Calculated properties

tetragonal intermetallic Ti₂W₂CoCu₃ (I4mm) / DFT (PBEsol) / DOS near EF (about ±0.2 eV): 0.836 states/eV per atom
monoclinic hafnium tantalum titanium oxide HfTa₂TiO₈ (Pm), at 8 GPa / DFT (PBEsol) / mean atomic volume: 11.2 A^3/atom
tetragonal Sn₂Si₃Ge₅ (I4̄m2) / MACE-MPA-0 (machine-learned potential) (remark: without LO-TO splitting) / ω_max(Γ): 304 cm-1
tetragonal hafnium zirconium selenide HfZr₃Se₈ (P4̄m2) / MACE-MPA-0 (machine-learned potential) / mean atomic volume: 24.3 A^3/atom
α-lithium aluminum oxide / PBE+D3(BJ) / average high-frequency dielectric constant: 3.103 / orientationally averaged refractive index in the long-wavelength limit: 1.762 / birefringence (ne − no): -0.059; vs experiment: LiAlO2 (phase not stated): refractive index 1.624 (at 589 nm, in the basal plane)
CSi2O6 (C2) / vdW-DF-C09 / formation energy per atom: -2.20 eV per atom
rhombohedral tungsten molybdenum nitride WMoN (R3m) / DFT (PBE) / formation energy per atom: -0.18 eV per atom
C15 YIr2 (Fd-3m) / DFT (PBE) / lowest optical phonon frequency at Γ (imaginary shown as negative): 56.24 cm-1
cubic magnesium zinc oxide Mg₃ZnO₄ (Pm3̄m) / DFT-LDA / static dielectric constant ε0: 12.4
hexagonal chromium tungsten nitride CrWN₂ (P6̄m2), -1% biaxial strain in the (0001) plane / DFT (PBEsol) (remark: doubtful) / ε⊥ (normal to the (0001) plane): 0.431 %
orthorhombic GeSi₇ (Amm2), +1% uniaxial strain along [001] / HSE06 hybrid DFT / theoretical band gap: 1.08 eV
BiSbS₃, 2D form, +6% biaxial strain in its plane / DFT (PBE) / conduction-band effective mass: 0.16 m_0
tetragonal zirconium titanium nitride Zr₂Ti₃N₅ (I4/mmm), +0.75% biaxial strain in the (001) plane / PET-MAD-S 1.6 (machine-learned potential) / mean atomic volume: 10.9 A^3/atom
hexagonal Mg₂Ni / DFT-LDA / DOS near EF (about ±0.4 eV): 0.502 states/eV per atom
WVO4 (P21/c), spins ferromagnetic / LDA+U / DOS near EF (about ±0.4 eV): 0.393 states/eV per atom / spin polarization ratio near the Fermi energy: -4.21 % / largest single-site spin moment (m_max): 1.929 μB
HfMoTe4, sheet, +1.6% biaxial strain in its plane / PW91 (remark: doubtful: the cells may differ in a second way, such as a distortion that only some of them made, so their differences needn't come from the stated change) / E_vac − EF: 5.23 eV
Al2S3 (R-3c), +2% biaxial strain in the (0001) plane / PBE+D2 / theoretical lowest direct band-gap energy E_dir: 2.679 eV; vs experiment: unstrained Al2S3 (α, P61): band gap 4.1 eV (300 K)
Ba3Ru2O7 (I4/mmm), +2% uniaxial strain along [001] / MACE-MPA-0 (machine-learned potential) / energy difference ΔE with respect to the unstrained lattice: 2.130 meV per atom / applied uniaxial stress (σ > 0 for tension): 2.213 GPa
trigonal SiGe (P3m1) / DFT (PBEsol) / C33: 187.2 GPa / C44: 42.87 GPa
monoclinic indium hafnium oxide In₂Hf₂O₇ (C2/m) / DFT (PBE) / density ρ: 6.792 g/cm3 / avg. NN distance rNN: 2.001 Å / a: 6.798 Å / lattice parameter b: 9.232 Å / c-axis lattice parameter: 5.530 Å / conventional unit cell angle β: 100.2 °
brookite (titanium dioxide), -3% uniaxial strain along [001] / DFT (PBE) / a: 5.220 Å / lattice parameter b: 9.371 Å / c-axis lattice parameter: 5.341 Å / density ρ: 4.061 g/cm3 / avg. NN distance rNN: 1.891 Å / shortest O–neighbor distance in the first coordination shell: 1.868 Å; vs experiment: TiO2 (oP24, Pbca): a = 9.19 Å (on the paper's own axes); unstrained TiO2 (brookite, Pbca): density 4.17 g/cm³ (given as relative density)
orthorhombic hafnium tin oxide HfSnO₄ (Cmmm), +1% uniaxial strain along [100] / DFT-LDA / theoretical lowest direct band-gap energy E_dir: 1.964 eV
rhombohedral Hg₂SSe (R3m) / Stillinger-Weber (force field) / VRH shear modulus G: 21.29 GPa / Hill Young's modulus EH: 57.06 GPa / C11: 90.87 GPa / C12: 45.74 GPa / C13: 42.13 GPa / C33: 93.57 GPa
In2Ga3Al3N8 (Pm) / DFT (PBEsol) / hole effective mass (harmonic mean over directions): 0.607 m_0